non-crystalline In-Ga oxide of metal composition In:Ga = 1:2, O atom (bonded to 1 In and 2 Ga; to 2 In and 2 Ga without the defect; 3.15 Å from the defect) at interstitial H (charge +1; as a hydroxyl; nearest metals Ga at 2.4 Å, Ga at 2.5 Å, In at 3.0 Å, Ga at 3.2 Å and Ga at 3.3 Å) | HSE06 on r²SCAN geometries (remark: such values missed their lab check; a learned potential made the glass; includes a lasting rearrangement of the glass) | quadrupole coupling C_Q of ¹⁷O: 4.56 MHz
loss of one H atom from adsorbed CH₂CHCHC to the Rh(100) surface, leaving CHCHCHC* and H* | rev-vdW-DF2 | C-H distance in the transition state (breaking bond): 1.62 Å | magnitude of the transition state's imaginary frequency (rigid slab): 789 cm-1 | net Bader charge on the adsorbate in the transition state: -0.55 e | zero-point correction to the forward barrier: -0.13 eV
gas-phase silylation WH2Cp2 + SiHCl3 → WH(SiCl3)Cp2 + H2 | transition-state theory with Eckart tunneling on ωB97M-V//ωB97X-D3(BJ) (remark: not checked against measurements) | log10 of the rate constant in cm³ molecule⁻¹ s⁻¹ (100 °C, high-pressure limit): -36.8 | log10 of the rate constant in cm³ molecule⁻¹ s⁻¹ (200 °C, high-pressure limit): -32.0 | log10 of the rate constant in cm³ molecule⁻¹ s⁻¹ (300 °C, high-pressure limit): -28.8 | log10 of the rate constant in cm³ molecule⁻¹ s⁻¹ (400 °C, high-pressure limit): -26.6
reaction Al(EtCp)Cl2* → AlCl2* + (EtCp)* on Al/Ru-terminated RuAl(110) | optB88-vdW//rev-vdW-DF2 (remark: the same calculation in rev-vdW-DF2 missed its lab check; an adsorbate's ring lies on the surface, and has nearly left its metal) | activation barrier from the adsorbed reactant: 0.40 eV
two WSSe layers sliding from AbA BcB to AbA CaC stacking, the top one Se-W-S and the bottom one S-W-Se from below, at +2% biaxial strain, sites lettered from the bottom, anions in capitals | DFT-LDA (remark: not checked against measurements) | 2D elastic constant C11 of one layer: 125.3 N/m | 2D elastic constant C12 of one layer: 24.4 N/m
a single Sb adatom on Cu(110) | transition-state theory on PBEsol with r²SCAN+rVV10's prefactor (remark: the same calculation in r2SCAN+rVV10 missed its lab check on barriers) | rate per path of hopping in the easiest direction (25 °C): 3.6e+06 s⁻¹ | rate per path of hopping in the easiest direction (100 °C): 5.1e+07 s⁻¹ | rate per path of hopping in the easiest direction (250 °C): 1e+09 s⁻¹ | rate per path of hopping in the easiest direction (400 °C): 5.4e+09 s⁻¹
Hf0.5Zr0.5O2/SiO2 on Si(001), O vacancy (charge 0; 1.7 Å into the amorphous SiO2 from the SiO2/Hf0.5Zr0.5O2 interface nearest the channel's lower face; nearest its centre are Si at 1.4 Å, Si at 1.5 Å and O at 2.4 Å) in a stack | PBEsol on HSE06 geometries (remark: atoms' shifts narrowly missed their lab check; one small model of the interface) | initial-state Si 2p binding-energy shift caused by the defect (one atom 3.6 Å from the defect's centre): -0.01 eV | initial-state O 1s binding-energy shift caused by the defect (one atom 3.6 Å from the defect's centre): 0.00 eV | initial-state Zr 3d binding-energy shift caused by the defect (one atom 3.7 Å from the defect's centre): -0.04 eV
diffusion of the interstitial F along the (101)[010] symmetric tilt grain boundary in θ-CuAl2 | RPBE (remark: not checked against measurements; a lower structure of the clean boundary exists) | migration barrier (along [010]): 1.39 eV | migration barrier (along [-101]): 1.39 eV | migration barrier in the easiest direction minus the bulk's: 1.12 eV | migration barrier in the easiest direction minus the bulk's, plus the segregation energy: 0.61 eV
hcp Ru (112̄2)[11̄00] symmetrical tilt grain boundary containing S, substituting for Ru, 4.23 solute atoms per nm² | DFT (r2SCAN) | shortest S-Ru distance: 2.37 Å | Bader charge of the S solute: -0.56 e | expansion normal to the boundary, relative to the clean one: -0.02 Å
freestanding (011)-oriented HfO₂ thin film 8 cation layers thick, cut from the ferroelectric orthorhombic Pca2_1 phase, polar axis c, with 1 × (F⁻ added on the positive face and H⁺ added on the negative face) per 37 Å² cell | HSE06 on r²SCAN+rVV10 geometries (remark: not checked against measurements; the bare film is only metastable; sensitive to the arrangement of H) | change in ionisation energy from the bare film (from the bulk band edge, mean of both faces): 1.16 eV
non-crystalline Ga-Zn oxide of metal composition Ga:Zn = 2:1, O atom (bonded to 2 Ga and 3 Zn at 1.93 to 2.30 Å), defect-free, quenched sample 8 | DFT (r2SCAN) (remark: such values missed their lab check; a learned potential made the glass) | quadrupole coupling C_Q of ¹⁷O: 1.89 MHz | field-gradient asymmetry η: 0.80
zinc-blende gallium phosphide, Cr interstitial (Crᵢ), in the growth that favours it most, with chemical potentials relative to the elements of -0.19 eV for Cr | r²SCAN with HSE06 band edges (remark: a lower state may be missing; the defect may not keep this charge in a larger cell; an unsure finite-size correction; not checked against measurements) | formation energy with Fermi level at valence band top (charge +3): 1.75 eV
α-cristobalite SiO₂(101) slab with single (Q3) silanols at a coverage of 4.9 nm⁻², C atom (in a molecule with no bond to the surface; bonded to 2 H, N and C; one of 4 alike) of intact adsorbed Zr(NEtMe)4, coverage 0.61 per nm² | r²SCAN+rVV10 (remark: at best metastable, as a reacted form is lower) | shortest bond length C-H: 1.09 Å | longest bond length C-H: 1.10 Å | bond length C-N: 1.45 Å | bond length C-C: 1.53 Å | height above the adsorbate-free surface's top heavy atom: 3.8 Å
Si vacancy with added 2 H near the interface of pseudomorphic Si0.75Ge0.25 on Si(001), 3.4 Å into the Si from interface 1 | hybrid DFT (HSE06) (remark: one site in one model; a nearby site is lower; a lower state of another sort isn't counted; not checked against measurements) | passivation reaction energy (negative if exothermic) exchanging atoms with H2 molecules (Fermi level at mid-gap of Si0.75Ge0.25): -1.62 eV
reaction Ir(EtCp)(cod)* + O* → Ir(EtCp)* + cyclo[CH(O)CH2CH2CHCHCH2CH2CH]* on Ir(211), cod: 1,5-cyclooctadiene | harmonic transition-state theory on rev-vdW-DF2 (remark: this method missed its lab check on barriers; an adsorbate's ring lies on the surface, and has nearly left its metal; the barrier may be far too high, as the path may not begin at the reactant's lowest pose; only an estimate, as no saddle converged) | log10 of the forward rate constant in s⁻¹ (200 °C, per site at unit coverages): -14.8 | log10 of the forward rate constant in s⁻¹ (300 °C, per site at unit coverages): -9.6 | log10 of the forward rate constant in s⁻¹ (400 °C, per site at unit coverages): -5.9 | log10 of the backward rate constant in s⁻¹ (300 °C, per site at unit coverages): -15.3
one adsorbed Sb atom on an Pt(100) substrate | transition-state theory on r²SCAN+rVV10 (remark: this method missed its lab check on barriers) | rate per path of hopping in the easiest direction (25 °C): 5.7e-09 s⁻¹ | rate per path of hopping in the easiest direction (100 °C): 8.1e-05 s⁻¹ | rate per path of hopping in the easiest direction (250 °C): 4.4 s⁻¹ | rate per path of hopping in the easiest direction (400 °C): 1800 s⁻¹
bimolecular gas-phase exchange SiF₄ + GeH₄ → SiHF₃ + GeH₃F | ωB97X-D3(BJ) | reaction entropy at 298 K and 1 bar: 29.0 J/(mol K) | zero-point contribution to the reaction enthalpy: 2.9 kJ/mol
amorphous Ga-Zn oxide (Ga:Zn = 5:1), O atom (bonded to 3 Ga; 3.06 Å from the defect) at an O vacancy holding one H (charge +1; as H on metal; the missing O was bonded to 2 Ga and 1 Zn; nearest metals Ga at 1.7 Å, Zn at 2.0 Å, Ga at 2.5 Å, Ga at 2.8 Å and Ga at 3.2 Å) | HSE06 on r²SCAN geometries (remark: such values missed their lab check; a learned potential made the glass) | quadrupole coupling C_Q of ¹⁷O: 5.42 MHz
Pb₂ZrTiO₆ (PZT 50/50) (R3m), As dopant on an O site (AsO), on the 9b site with 1 Zr + 1 Ti + 1 Pb neighbours at a mean 2.19 Å | hybrid DFT (HSE06) (remark: an unsure finite-size correction; the host's gap is unsure; not checked against measurements) | transition level above valence band (+7/+5): 1.19 eV | transition level below conduction band (+7/+5): 2.73 eV
diamond cubic Si (Fd-3m), Pt on Si's site next to interstitial Li, charge -1, spin 1, about Cs symmetry, nucleus: Li with 1 Pt at 2.45 Å and 9 Si at 2.45 to 2.77 Å, part of the defect, 2.45 Å from the atom with the most spin | DD-PBE0 on HSE06 geometries (remark: the ground state is unsure; sensitive to the k-mesh) | isotropic ⁷Li hyperfine coupling a: 2.17 MHz | axial ⁷Li hyperfine coupling b (A∥ = a + 2b): 0.40 MHz | quadrupole coupling eQVzz/h of ⁷Li: 0.17 MHz | net spin on the atom (in its Voronoi cell): 0.036 electrons
CdTe (cadmium telluride) (F4̄3m), in hydrostatic tension | DFT (r2SCAN) | volume change (at 0.8% mean linear strain): 2.4 % | volume change (at 2% mean linear strain): 6.1 % | volume change (at 4% mean linear strain): 12.5 % | volume change (at 6% mean linear strain): 19.1 % | volume change (at 8% mean linear strain): 26.0 % | volume change (at 10% mean linear strain): 33.1 %
amorphous Ga-Zn oxide (Ga:Zn = 1:1), Zn atom (bonded to 4 O at 1.93 to 2.03 Å), defect-free, quenched sample 6 | HSE06 on r²SCAN geometries (remark: such values missed their lab check; a learned potential made the glass) | quadrupole coupling C_Q of ⁶⁷Zn: 25.8 MHz
TiN(111) with one monolayer of O continuing the lattice at the next N sites, every third O carrying H, band of the O-H stretch of OH bonded to three Ti (4 modes per cell), 0.9 nm² cell | r²SCAN+rVV10 (remark: an idealized termination) | mean length of the stretching bonds: 0.963 Å | Cartesian force constant between the bond's two atoms (along the bond): 49.0 eV/Å²
F-43m 3C-SiC with Zn impurities filling 6.25% of the C sites (N_Zn = 3.0×10²¹ cm⁻³), periodic array of neutral dopants, at the undoped r2SCAN lattice, no spin-orbit coupling | LAK on r²SCAN geometries (remark: not checked against measurements; the valence band edge is ill-defined) | calculated mean energy of the majority-spin Zn p level in the gap (above the valence band edge): 1.18 eV | calculated bottom of the majority-spin Zn p level in the gap (above the valence band edge): 0.80 eV | calculated top of the majority-spin Zn p level in the gap (above the valence band edge): 1.58 eV | filling of the majority-spin Zn p level in the gap: 100 % | share on Zn of the majority-spin Zn p level in the gap: 29 %
the reaction Ni(iPr-dad)2* → Ni(CH3CH(CH3)NCHCHNC(CH3)CH3)(iPr-dad)* + H* on Al/Ni-terminated NiAl(110) precovered with 4.9 C2H5 per nm², 1.64 nm² cell, iPr-dad: 1,4-diisopropyl-1,4-diazabutadiene | harmonic transition-state theory on rev-vdW-DF2 (remark: this method missed its lab check on clean surfaces' barriers; the barrier may be too high, as the path starts above the reactants' lowest state; may be too fast, as any rise to the separated fragments isn't counted) | log10 of the forward rate constant in s⁻¹ (200 °C): -2.1 | log10 of the forward rate constant in s⁻¹ (300 °C): 0.5 | log10 of the forward rate constant in s⁻¹ (400 °C): 2.4 | log10 of the reaction probability per collision from the gas (300 °C, if the layer doesn't block it): -12.6
CH₂C(CH₂)NCH* → CH₂C(CH₂)N* + CH* on the Ni/Si-terminated NiSi(010) surface (b < a < c) | rev-vdW-DF2 (remark: the saddle has no imaginary mode on a rigid slab) | C-N distance in the transition state (breaking bond): 2.58 Å | net Bader charge on the adsorbate in the transition state: -2.82 e | zero-point correction to the forward barrier: -0.10 eV
CoSi2 (Fm-3m), F migration by the interstitial mechanism | RPBE + harmonic transition-state theory on rescaled r²SCAN geometries and vibrations (remark: not checked against measurements; reaching this path from the most stable site may cost more) | log10 of the diffusivity in m²/s (100 °C): -26.3 | log10 of the diffusivity in m²/s (400 °C): -17.9 | log10 of the diffusivity in m²/s (800 °C): -14.0 | activation energy of diffusion (Arrhenius slope at 400 °C): 1.39 eV | log10 of the diffusion prefactor D0 in m²/s (400 °C): -7.5
CoCp2 adsorbed on W(110), with half a layer of O in threefold hollows (2×1), coverage 0.88 per nm², intact | rev-vdW-DF2 (remark: not checked against measurements) | adsorption energy (negative if bound): -1.36 eV
H_i defect in amorphous In-Al-Zn oxide, cation ratio In:Al:Zn = 3:1:2, 154-atom sample no. 6 | DFT (r2SCAN) (remark: a learned potential made the glass; not checked against measurements; the RPA puts such levels lower in energy) | transition level below conduction band (+1/-1, between each charge's most stable site, counting only the hydride at -1): -0.97 eV
Si3Ge (P-4m2) with N on 1.04% of the Si sites (3.8×10²⁰ cm⁻³), ordered alloy, periodic array of neutral dopants, site beside 4 Si, at the undoped r2SCAN lattice, site symmetry m, no spin-orbit coupling | DFT (r2SCAN) (remark: not checked against measurements; another form is close in energy, and other methods may prefer it) | share of the conduction band edge on N: 0.0 % | spin splitting of the conduction band edge (minority minus majority): 0.006 eV
C (Fd-3m), interstitial N at the Lomer edge dislocation, Burgers vector 1/2⟨110⟩, line along ⟨110⟩, glide plane (001), core structure: 5/7 ring, one defect per 10.1 Å of line | DFT (r2SCAN) (remark: this method missed its lab check in Si; the crystal between the cell's cores is strongly sheared) | binding energy to the dislocation (positive if they attract, Fermi level 0.05 eV above the valence band): 6.63 eV | binding energy to the dislocation (positive if they attract, Fermi level 3.5 eV above the valence band): 8.65 eV
restructured fluorinated rutile-TiO₂(110) slab with bridging and terminal F, 3.5 O per square nanometre each swapped for 2 F, reaction O(surface) + 2 HF(g) → 2 F(surface) + H2O(g), 1.15 nm² cell | HSE06//r²SCAN+rVV10 (remark: not checked against measurements; a rebuilt layer, which a real surface needn't reach; sensitive to the slab's thickness) | mean reaction energy (from zero up to this coverage): -0.94 eV | mean reaction energy (from 2.6 per nm² up to this coverage): -0.87 eV